First-principles data

r²SCAN run on δ′-NTi2(100) slab finished: surface energy γ = 2.04 J m⁻²
r²SCAN run on AgCuSe2(110) slab (P21/c, No. 14) (remark: perhaps lowered by a distortion) finished: surface energy γ = 0.28 J m⁻²
r²SCAN run on Al2MgSc(111) slab (P4/mmm, No. 123) finished: surface energy γ = 1.38 J m⁻²
PBEsol run on AsCrTi(10-11) slab (P-62m, No. 189), non-spin-polarized (remark: perhaps lowered by a distortion) finished: surface energy γ = 2.00 J m⁻²